When interstitial O at an asymmetric Σ33 GB in bcc Mo, 33.6° (-2 -13 5)/(-3 -3 2) (site ranked 2 of 90 by stability with a machine-learned interatomic potential (1 = most stable), 0.72 solute atoms/nm²) is calculated with PBEsol + Landauer transport (remark: the same calculation in r2SCAN missed its lab check on pure metals' clean boundaries), the excess specific resistance relative to the clean boundary is 0.043 fΩ m², the ASR (area-specific resistance) is 0.856 fΩ m², the mean electron reflection probability for incidence from the (-2 -13 5) grain is 52.2 %, the mean electron reflection probability for incidence from the (-3 -3 2) grain is 51.4 % and the specific Landauer conductance (per unit area) is 0.6051 ×10¹⁵ S/m².